With r2SCAN+rVV10//rev-vdW-DF2, we obtain for the CH₃CHO + O → CH₂CHO + OH reaction with all species adsorbed on Ru(0001) (remark: the same calculation in rev-vdW-DF2 missed its lab check) an E_act vs. separately adsorbed reactants of 1.26 eV.

Calculations on the Langmuir–Hinshelwood reaction AlH₂* + Ti(N(CH₃)₂)2Cl₂* → AlH₂Cl* + Ti(N(CH₃)₂)2Cl* on the Al-terminated (110) facet of γ-phase TiAl with RPBE//rev-vdW-DF2 yield an E_act vs. separately adsorbed reactants of 0.52 eV.

With RPBE//rev-vdW-DF2, we obtain for the step in which adsorbed AlH₃Cl and adsorbed ScCl₂ react to give adsorbed AlH₂Cl and adsorbed ScHCl₂ on Al/Sc-terminated Al₃Sc(111) (remark: the barrier may be too low, as DFT didn't follow the whole path; a lower minimum lies just before the saddle; the top lies below the separated reactants or products) an E_act vs. separately adsorbed reactants of -0.44 eV.

Calculations on the CH₃CH₂OH + Cl → CH₃CH₂O + HCl reaction with all species adsorbed on Cu(111) with RPBE//rev-vdW-DF2 (remark: a lower minimum lies just before the saddle) yield an E_act vs. separately adsorbed reactants of 1.15 eV.

With optB88-vdW//rev-vdW-DF2, we obtain for the elementary step HCl(ads) + O(ads) → OH(ads) + Cl(ads) on Ir(111) (remark: the same calculation in rev-vdW-DF2 missed its lab check) an E_act vs. separately adsorbed reactants of 0.07 eV.

With rev-vdW-DF2, we obtain for H₂* + I* → HI* + H* on the silicon-terminated (110) surface of Mo₃Si (remark: this method missed its lab check; the top lies below the separated reactants or products) an E_act vs. separately adsorbed reactants of 1.11 eV.

With RPBE//rev-vdW-DF2, we obtain for the reaction MoCp(CO)2(NO)* + O* → Mo(cyclo[CCHCHCHCH])(CO)2(NO)* + OH* on Mo(110) (remark: a much lower path may exist; further bonds break past the saddle) an E_act vs. separately adsorbed reactants of 2.67 eV.

Calculations on the reaction TiBr4* + H* → TiBr3* + HBr* on Al-terminated Al3Ti(110) with rev-vdW-DF2 (remark: this method missed its lab check; the program warned about an electronic state; only an estimate, as no saddle converged) yield an E_act vs. separately adsorbed reactants of 1.67 eV.

With optB88-vdW//rev-vdW-DF2, we obtain for the reaction Ni(CH2CHCH2)(Cp)* + O* → Ni(cyclo[CCHCHCHCH])(CH2CHCH2)* + OH* on Ni(111) (remark: the same calculation in rev-vdW-DF2 missed its lab check; a lower minimum lies just before the saddle) an E_act vs. separately adsorbed reactants of 1.04 eV.

Calculations on the CH₃C(CH₂)CH₃ + O → CH₃C(CH₂)CH₂ + OH reaction with all species adsorbed on W(110) with r2SCAN+rVV10//rev-vdW-DF2 (remark: the same calculation in rev-vdW-DF2 missed its lab check) yield an E_act vs. separately adsorbed reactants of 1.39 eV.

Calculations on the reaction Rh(C2H4)2(acac)* + O* → Rh(CH3C(O)CHC(CH2)O)(C2H4)2* + OH* on Rh(111) (acac: acetylacetonate) with optB88-vdW//rev-vdW-DF2 (remark: the same calculation in rev-vdW-DF2 missed its lab check) yield an E_act vs. separately adsorbed reactants of 1.05 eV.

Calculations on the step in which adsorbed Al(CH₃)₃ and adsorbed NiCl₂ react to give adsorbed Al(CH₃)₃Cl and adsorbed NiCl on Al/Ni-terminated NiAl(110) with r2SCAN+rVV10//rev-vdW-DF2 (remark: the same calculation in rev-vdW-DF2 missed its lab check; close to its periodic image, so may depend on the cell's size; a lower path, on which other bonds change too, may exist; only an estimate, as no saddle converged; further bonds break past the saddle) yield an E_act vs. separately adsorbed reactants of 0.76 eV.

With optB88-vdW//rev-vdW-DF2, we obtain for the reaction Si2H6* + Cl* → SiH3SiH2* + HCl* on Mo/Si-terminated tetragonal MoSi2(110) (remark: the same calculation in rev-vdW-DF2 missed its lab check; an adsorbate has partly split) an E_act vs. separately adsorbed reactants of 1.16 eV.

With r2SCAN+rVV10//rev-vdW-DF2, we obtain for NH₃* + Cl* → NH₂* + HCl* on Si-terminated RhSi(011) (MnP-type, b < a < c) (remark: the same calculation in rev-vdW-DF2 missed its lab check; a lower minimum lies just before the saddle) an E_act vs. separately adsorbed reactants of 1.42 eV.

With rev-vdW-DF2, we obtain for the conversion of adsorbed NH₃ and adsorbed iodine into adsorbed NH₂ and adsorbed HI on Ni/Si-terminated NiSi(111) (remark: this method missed its lab check) an E_act vs. separately adsorbed reactants of 1.51 eV.

Calculations on the TaBr₅ + AlCl₃ → AlBrCl₃ + TaBr₄ reaction with all species adsorbed on Al-terminated Al₃Ta(110) with optB88-vdW//rev-vdW-DF2 (remark: the same calculation in rev-vdW-DF2 missed its lab check; close to its periodic image, so may depend on the cell's size; further bonds break past the saddle) yield an E_act vs. separately adsorbed reactants of 0.50 eV.

With rev-vdW-DF2, we obtain for the reaction Ir(acac)* + H* → Ir* + Hacac* on Si-terminated IrSi(011) (axes b < a < c) (Hacac: acetylacetone (enol), acac: acetylacetonate) (remark: this method missed its lab check) an E_act vs. separately adsorbed reactants of 1.53 eV.

With optB88-vdW//rev-vdW-DF2, we obtain for the surface reaction TaNBr₂(ads) + H(ads) → TaNBr(ads) + HBr(ads) on N-terminated ε-TaN(101̄1) (remark: the same calculation in rev-vdW-DF2 missed its lab check; only an estimate, as no saddle converged; the top lies below the separated reactants or products) an E_act vs. separately adsorbed reactants of 2.42 eV.

Calculations on the CCHCHCHCO + O → CCHCCHCO + OH reaction with all species adsorbed on Co(0001) with RPBE//rev-vdW-DF2 yield an E_act vs. separately adsorbed reactants of 1.45 eV.

Calculations on the reaction Al(C2H5)3* + RuCl4* → Al(C2H5)3Cl* + RuCl3* on Al-terminated RuAl(100) with RPBE//rev-vdW-DF2 (remark: close to its periodic image, so may depend on the cell's size; only an estimate, as no saddle converged) yield an E_act vs. separately adsorbed reactants of 0.55 eV.

Calculations on the reaction WCl6* + H* → WCl5* + HCl* on Si-terminated tetragonal WSi2(112) with rev-vdW-DF2 (remark: this method missed its lab check; only an estimate, as no saddle converged) yield an E_act vs. separately adsorbed reactants of 1.25 eV.

With rev-vdW-DF2, we obtain for the reaction Co(iPr-amd)2* + H* → Co(iPr-amd)* + HiPr-amd* on Al/Co-terminated CoAl(110) (HiPr-amd: N,N'-diisopropylacetamidine, iPr-amd: N,N'-diisopropylacetamidinate) (remark: this method missed its lab check; the program warned about an electronic state) an E_act vs. separately adsorbed reactants of 2.12 eV.

Calculations on the reaction of adsorbed TiCl with adsorbed H to give adsorbed Ti and adsorbed HCl on N/Ti-terminated TiN(100) with optB88-vdW//rev-vdW-DF2 (remark: the same calculation in rev-vdW-DF2 missed its lab check; the saddle is only one stage's, and another may be higher; freeing the products takes more than this barrier; DFT didn't follow the whole path; a reactant or product has no intact minimum) yield an E_act vs. separately adsorbed reactants of 2.23 eV.

With r2SCAN+rVV10//rev-vdW-DF2, we obtain for the reaction of adsorbed TaH with adsorbed H to give adsorbed Ta and adsorbed H₂ on the Si-terminated (101̄2) surface of TaSi₂ (remark: the same calculation in rev-vdW-DF2 missed its lab check; the surface itself rearranges) an E_act vs. separately adsorbed reactants of 1.29 eV.